Simulation summary

Compound; Symmetry; Functional; Formation energy from the elements [eV atom⁻¹]
MgSbO3; R3, rhombohedral; DFT-r2SCAN; -2.0
CePa2O7; R-3m; r2SCAN+rVV10; -3.9
Gd7Ni2Te2; Imm2, orthorhombic; DFT-r2SCAN; -0.7
Na3Zn2SbO6; C2/m; DFT-r2SCAN; -1.8